AsSe2 (C2), F on Se's site, site 4c at 0.17 0.79 0.85 | r2SCAN+rVV10 with HSE06 band edges (remark: further charges may be stable) | zero phonon line (hole capture at charge -1) 1.00 eV | relaxation energy (hole capture at charge -1) 0.43 eV | mean phonon energy (hole capture at charge -1) 14 meV | lower bound on the Huang Rhys factor (hole capture at charge -1) 31.1 | classical barrier to nonradiative capture (hole capture at charge -1) 0.19 eV | emission peak if radiative (hole capture at charge -1) 0.57 eV
Mg4CdS5 (I-4m2), (001) surface, ending in half a plane of Cd over S | DFT-r2SCAN | outer atoms move out from slab middle (Cd) -1.15 Å
(10-10)-oriented F3Sc surface (P6/mmm), a half layer of ScF termination above 2 F, from the bulk band edges | DFT-r2SCAN | electron affinity 3.8 eV
(1 0 1)-oriented BrCsF surface (I4/mmm), Cs termination above F | r2SCAN+rVV10 | surface energy 0.3 J/m2
(1 0 0)-oriented BNaO3Sr surface (P2_1/c), O termination above O and NaSrB | DFT-r2SCAN | computed gap at face 4.09 eV
Zr0.625Hf0.375SiO4 (I4_1/amd), disordered solid solution | DFT-HSE06 | computed band gap with spin-orbit coupling 6.59 eV | computed least direct gap 6.85 eV | computed gap bowing 0.98 eV
polar orthorhombic HfO2 (Pca2_1), Al-for-Hf substitution | r2SCAN with HSE06 band edges (remark: further charges may be stable) | zero phonon line (electron capture at charge 0) 5.04 eV | relaxation energy (electron capture at charge 0) 1.31 eV | mean phonon energy (electron capture at charge 0) 54 meV | lower bound on the Huang Rhys factor (electron capture at charge 0) 24.4 | classical barrier to nonradiative capture (electron capture at charge 0) 2.66 eV | emission peak if radiative (electron capture at charge 0) 3.73 eV
ZrSi2O6 (C2/c), Zr vacancy, in the growth that favours it most | r2SCAN with HSE06 band edges (remark: further charges may be stable) | formation energy with Fermi level in mid gap 5.80 eV